Simulation summary

Crystal & Symmetry & System & Functional & Remark & E_vac − E_CBM [eV] \\
\hline
Al2 Ge1 Mg1 O6 & C2/c, monoclinic & (010) facet, t_film = 10.2 Å & DFT-HSE06 & - & 3.24 \\
Ca2 Sr1 Te3 & Immm, orthorhombic & (001) facet, t_film = 20.4 Å & DFT-HSE06 & - & 2.82 \\
C1 Ge9 & Imm2, orthorhombic & (100) facet, t_film = 3.8 Å & vdW-DF2 & - & 4.48 \\
CaHgO2 & R-3m & (11-20) surface, 3.6 Å film & DFT (LDA) & - & 2.38 \\
Cd1 S4 Zn3 & R3m, rhombohedral & (11-20) facet, t_film = 9.6 Å & DFT-PBEsol & - & 3.90 \\
Sc1 Se3 Si1 & - & point defect Ge_Si in a sheet, on 1 of 8 sublattice sites & DFT-r2SCAN & - & 4.88 \\
KTlSe2 & I4/mcm & (100) surface, 12.0 Å film & HSE12s+SOC & - & 3.97 \\
beta-SrHN & - & (010) facet, t_film = 5.8 Å & HSE12 & - & 1.49 \\
ferberite (ferrous tungstate) & - & (001) facet, t_film = 4.9 Å & DFT-r2SCAN & - & 4.61 \\
Cr1 Fr1 K2 O4 & I-42m, tetragonal & (100) facet, t_film = 6.4 Å & DFT-r2SCAN & - & 1.04 \\
Li2ZnSiS4 & I-4 & (100) surface, 8.3 Å film & r²SCAN+D4 & - & 2.97 \\
Ga1 Hg1 I1 Te1 & - & point defect Zn_Ga in a sheet, on 1 of 9 sublattice sites & r²SCAN+rVV10 & doubtful & 5.25 \\
Mo1 S4 W1 & Cm, monoclinic & two-dimensional crystal, 2-layer & MVS & doubtful & 4.41 \\
In1 Li1 O6 Si2 & C2/c, monoclinic & (001) facet, t_film = 7.6 Å & mBEEF & - & 4.29 \\
BaBi2O4 & R-3m & sheet, 1 layer & rVV10 & - & 1.98 \\
Li2SiO3 (dilithium metasilicate) & Cmc21, orthorhombic & (110) facet, t_film = 9.3 Å & DFT-PBEsol & - & 1.49 \\
suredaite (PbSnS3) & - & (010) facet, t_film = 3.9 Å & DFT (LDA) & - & 4.13 \\
MgYCuP2 & P3m1 & (11-20) surface, 8.0 Å film & WC & - & 2.99 \\
Ga1 In1 P1 Sb1 & Pmm2, orthorhombic & (100) facet, t_film = 10.5 Å & rev-vdW-DF2 & - & 4.12 \\
S5 Se1 Zn6 & C2, monoclinic & (100) facet, t_film = 11.5 Å & DFT-HSE06 & - & 3.32 \\
Pb3Sn2S5 & C2/m & (100) surface, 10.6 Å film & DFT-PBEsol & - & 4.81 \\
Pt2SSe2Te & P21 & sheet, 4 layers & rev-vdW-DF2 & doubtful & 5.49 \\
AgAlS2 (silver thioaluminate) & Pna21, orthorhombic & (010) facet, t_film = 11.8 Å & HISS & - & 3.44 \\
Ca2 Cr1 Nb1 O6 & P21/c, monoclinic & (010) facet, t_film = 8.2 Å & DFT-PBEsol & not the ground state & 3.78 \\
Se5 Te1 Zn6 & P31m, trigonal & (10-10) facet, t_film = 6.0 Å & PBEsol+D3 & - & 3.59 \\
LiCrBr4 & - & sheet & HISS & - & 4.94 \\
Pb4 S1 Se3 & P21/m, monoclinic & (100) facet, t_film = 8.6 Å & DFT-HSE06 & - & 3.23 \\
RbHS (rubidium bisulfide) & R3m, rhombohedral & (11-20) facet, t_film = 15.5 Å & optB86b-vdW & - & 2.01 \\
Bi2 S2 Te1 & R-3m, rhombohedral & two-dimensional crystal, 2-layer & r²SCAN+D3(BJ) & - & 4.86 \\
Cu1 K2 Nb1 Se4 & Fddd, orthorhombic & (010) facet, t_film = 13.4 Å & DFT-r2SCAN & - & 3.29 \\
SrTiF6 (strontium fluorotitanate) & R-3m, rhombohedral & (11-20) facet, t_film = 7.2 Å & DFT-HSE06 & - & 4.01 \\
Re2 S1 Se1 Te2 & P-1, triclinic & two-dimensional crystal, 3-layer & optB88-vdW & - & 4.16 \\